r2SCAN ΔSCF on r2SCAN+rVV10 geometries predicts that a C atom (in C4H11HfO2; bonded to 2 H, O and C; one of 2 alike) of the adsorbed product of the step O-Hf(OEt)3* → O-HfH(OEt)2* + MeCH=O (earlier: Hf(OEt)4 monomer binds at O-H and loses OEt as EtOH) on OH-terminated α-cristobalite SiO2(101) bearing 4.9 single Si–OH groups per square nanometer (coverage 0.61 per nm²) (remark: not checked against measurements; the product may have lower forms) has a core-level C 1s binding-energy shift (relative to C bonded to 2 H, O and C in gaseous Hf(OEt)4) of 0.04 eV, an initial-state part of the C 1s shift (relative to C bonded to 2 H, O and C in gaseous Hf(OEt)4) of 0.47 eV and a final-state (screening) part of the C 1s shift (relative to C bonded to 2 H, O and C in gaseous Hf(OEt)4) of -0.43 eV.
r2SCAN on r2SCAN+rVV10 geometries predicts that a surface O atom (bonded to 3 Hf, and to Al of the adsorbate; 1.1 Å below the adsorbate-free surface's top heavy atom) beside intact adsorbed AlMeCl2 on hydroxyl-covered monoclinic HfO2(-111) with OH densities of 2.3 nm⁻² (terminal) and 2.3 nm⁻² (bridging) (coverage 0.76 per nm²) (remark: a bond of the surface opens) has a Bader charge of O (ground state) of -1.46 e and a Bader charge of O (with the core hole, counting its charge) of -0.88 e.
transition-state theory on rev-vdW-DF2//r2SCAN+rVV10 predicts that the reaction O-Al(OiPr)2* + H2O → O-Al(OH)(OiPr)* + iPrOH (co-reactant's ligand exchange; following O-H* + Al(OiPr)3 → O-Al(OiPr)2* + iPrOH; the grafted Al is bonded to one O and two OH of the surface) on hydroxylated α-Al2O3(0001), with 15.3 bridging OH per nm² (1.37 nm² cell) (remark: r2SCAN+rVV10 missed its lab check on barriers; the products lie above the transition state) has a log10 of the rate of crossing the barrier in s⁻¹ (from the gas at 1 Torr, per free site, 200 °C) of 4.7, a log10 of the rate of crossing the barrier in s⁻¹ (from the gas at 1 Torr, per free site, 300 °C) of 4.2, a log10 of the rate of crossing the barrier in s⁻¹ (from the gas at 1 Torr, per free site, 400 °C) of 3.8, a log10 of the rate constant of crossing the barrier in s⁻¹ (from the adsorbed state, 100 °C) of 8.9, a log10 of the rate constant of crossing the barrier in s⁻¹ (from the adsorbed state, 200 °C) of 9.7 and a log10 of the rate constant of crossing the barrier in s⁻¹ (from the adsorbed state, 300 °C) of 10.3.